formula, space group, system, method, remark, result
As1 Br1 Mo6 Te6, R-3, (01-12)-oriented surface, "PET-MAD, on structures that it relaxed and DFT didn't", "on (01−12), with the saddle 0.17 eV below the gas", "Ea(H2(g) dissociative adsorption, MLIP//MLIP) 0.00 eV"
Cu1 Ni1 Sb2, P-3m1, (10-10)-oriented surface, "PET-MAD, on structures that it relaxed and DFT didn't", "on (10−10), next to Cu and Ni", "Ea(H2(g) dissociative adsorption, MLIP//MLIP) 0.47 eV; MLIP transition-state energy for H2 dissociation on MLIP-relaxed structures 0.47 eV"
As15 Ga17, I-43m, (110)-oriented surface, "PET-MAD, on structures that it relaxed and DFT didn't", "on the Ga5As3 side of (110), next to Ga", "Ea(H2(g) dissociative adsorption, MLIP//MLIP) 0.49 eV; dissociation barrier of adsorbed H2 (MLIP, on MLIP-relaxed structures) 0.65 eV; MLIP transition-state energy for H2 dissociation on MLIP-relaxed structures 0.49 eV; dissociative adsorption energy of H2 with fragments on neighboring sites, relaxed and evaluated with a machine-learned potential -0.33 eV"
As4 Sc5 Se1, Immm, (010)-oriented surface, "PET-MAD, on structures that it relaxed and DFT didn't", "on (010), next to As and Sc", "Ea(H2(g) dissociative adsorption, MLIP//MLIP) 1.17 eV; dissociation barrier of adsorbed H2 (MLIP, on MLIP-relaxed structures) 1.38 eV; MLIP transition-state energy for H2 dissociation on MLIP-relaxed structures 1.17 eV; dissociative adsorption energy of H2 with fragments on neighboring sites, relaxed and evaluated with a machine-learned potential 1.16 eV"
Be4 Ga2 Ge2 Si3 Th5, P-6m2, (0001)-oriented surface, "PET-MAD, on structures that it relaxed and DFT didn't", "on (0001), next to Ga", "Ea(H2(g) dissociative adsorption, MLIP//MLIP) 0.91 eV; MLIP transition-state energy for H2 dissociation on MLIP-relaxed structures 0.91 eV; dissociative adsorption energy of H2 with fragments on neighboring sites, relaxed and evaluated with a machine-learned potential -0.21 eV"
TiNb4S4, C2/m, (001) surface, "PET-MAD, on structures that it relaxed and DFT didn't", "on (001), next to Ti", "Ea(H2(g) dissociative adsorption, MLIP//MLIP) 0.21 eV; dissociation barrier of adsorbed H2 (MLIP, on MLIP-relaxed structures) 0.37 eV; MLIP transition-state energy for H2 dissociation on MLIP-relaxed structures 0.21 eV; dissociative adsorption energy of H2 with fragments on neighboring sites, relaxed and evaluated with a machine-learned potential -0.10 eV"
Na1 O3 Tc1, Pnma, (100)-oriented surface, "PET-MAD, on structures that it relaxed and DFT didn't", "on (100), next to Na and O", "Ea(H2(g) dissociative adsorption, MLIP//MLIP) 2.11 eV; MLIP transition-state energy for H2 dissociation on MLIP-relaxed structures 2.11 eV"
monoclinic cobalt monogermanide, -, (31-1)-oriented surface, "PET-MAD, on structures that it relaxed and DFT didn't", "on (31−1), with the saddle 0.43 eV below the gas", "Ea(H2(g) dissociative adsorption, MLIP//MLIP) 0.00 eV"